First-principles data

At the r2SCAN, for the best-conducting or the mean polarisation level, LiSn2 (space group P4/mmm) shows an Epl of the lowest plasmon mode (best-conducting or average polarization) of 4.28 eV.
At the r2SCAN, for the best-conducting or the mean polarisation level, Ge1 Pt1 Sc1 (space group Pnma) shows an Epl of the lowest plasmon mode (best-conducting or average polarization) of 16.86 eV.
According to r2SCAN, for the best-conducting or the mean polarisation, Ca1 Mg2 Rh1 (space group Cmcm) has an Epl of the lowest plasmon mode (best-conducting or average polarization) of 9.59 eV.
According to PBEsol, for the best-conducting or the mean polarisation, Bi2 Sb1 Sr1 (space group P4/mmm) (wavelength: 633, thickness: 10) has an Epl of the lowest plasmon mode (best-conducting or average polarization) of 12.92 eV.
According to r2SCAN, for the best-conducting or the mean polarisation, Ca1 Cd3 (space group Pm-3m) has an Epl of the lowest plasmon mode (best-conducting or average polarization) of 8.38 eV.
At the r2SCAN+rVV10, for the best-conducting or the mean polarisation level, Au1 Hg2 N2 Sc3 (space group P-3m1) (remark: above a zero of ε1 at 0.77 eV that is too damped to count) shows an Epl of the lowest plasmon mode (best-conducting or average polarization) of 12.19 eV.
According to r2SCAN, for the best-conducting or the mean polarisation, Al3 Ge4 Mg4 (space group C2/m) has an Epl of the lowest plasmon mode (best-conducting or average polarization) of 15.51 eV.
According to r2SCAN+rVV10, for the best-conducting or the mean polarisation, Cu3 S1 Se2 (space group Cmcm) has an Epl of the lowest plasmon mode (best-conducting or average polarization) of 1.81 eV.
At the PBEsol, for the best-conducting or the mean polarisation level, SrSb3 (space group Fm-3m) (wavelength: 532, thickness: 10) shows an Epl of the lowest plasmon mode (best-conducting or average polarization) of 13.61 eV.
At the r2SCAN, for the best-conducting or the mean polarisation level, Ga2 Ni1 Y1 (space group Cmcm) shows an Epl of the lowest plasmon mode (best-conducting or average polarization) of 13.94 eV.
At the PBEsol, for the best-conducting or the mean polarisation level, Al3 Ga2 Sc1 (space group P4/mmm) (wavelength: 633, thickness: 10) shows an Epl of the lowest plasmon mode (best-conducting or average polarization) of 14.55 eV.
At the r2SCAN, for the best-conducting or the mean polarisation level, B2 Be1 Nb2 (space group Cmcm) shows an Epl of the lowest plasmon mode (best-conducting or average polarization) of 22.41 eV.
According to PBE, for the best-conducting or the mean polarisation, SrBiI (space group P4/nmm) (wavelength: 633, thickness: 10) has an Epl of the lowest plasmon mode (best-conducting or average polarization) of 2.33 eV.
At the r2SCAN, for the best-conducting or the mean polarisation level, S1 Sc4 Se4 (space group I4/m) (remark: above a zero of ε1 at 1.40 eV that is too damped to count) shows an Epl of the lowest plasmon mode (best-conducting or average polarization) of 10.46 eV.
According to r2SCAN+rVV10, for the best-conducting or the mean polarisation, YSiCl (space group P-3m1) has an Epl of the lowest plasmon mode (best-conducting or average polarization) of 11.17 eV.
According to r2SCAN, for the best-conducting or the mean polarisation, Ca2 Cu2 Ga1 (space group Immm) has an Epl of the lowest plasmon mode (best-conducting or average polarization) of 3.23 eV.
According to PBEsol, for the best-conducting or the mean polarisation, Ba2 Bi2 Pt1 (space group Immm) (wavelength: 633, thickness: 10) (remark: above a zero of ε1 at 0.55 eV that is too damped to count) has an Epl of the lowest plasmon mode (best-conducting or average polarization) of 9.15 eV.
At the r2SCAN, for the best-conducting or the mean polarisation level, CaCu2Si2 (space group I4/mmm) shows an Epl of the lowest plasmon mode (best-conducting or average polarization) of 15.10 eV.
According to r2SCAN+rVV10, for the best-conducting or the mean polarisation, Lu2GeC (space group P63/mmc) (wavelength: 450, thickness: 10) has an Epl of the lowest plasmon mode (best-conducting or average polarization) of 16.94 eV.
At the r2SCAN+rVV10, for the best-conducting or the mean polarisation level, Li4IrH4 (space group I4/m) shows an Epl of the lowest plasmon mode (best-conducting or average polarization) of 2.75 eV.
According to r2SCAN, for the best-conducting or the mean polarisation, Mo1 P2 Zr1 (space group Imm2) has an Epl of the lowest plasmon mode (best-conducting or average polarization) of 20.50 eV.
At the r2SCAN, for the best-conducting or the mean polarisation level, Al2 Ge3 Mg1 (space group P2/m) shows an Epl of the lowest plasmon mode (best-conducting or average polarization) of 16.56 eV.
According to PBEsol, for the best-conducting or the mean polarisation, As2 K1 Ni2 (space group I4/mmm) (wavelength: 633, thickness: 10) (remark: above a zero of ε1 at 1.50 eV that is too damped to count) has an Epl of the lowest plasmon mode (best-conducting or average polarization) of 14.60 eV.
According to r2SCAN+rVV10, for the best-conducting or the mean polarisation, Lu3 Ni3 Pb2 (space group Cmcm) (wavelength: 633, thickness: 10) has an Epl of the lowest plasmon mode (best-conducting or average polarization) of 14.73 eV.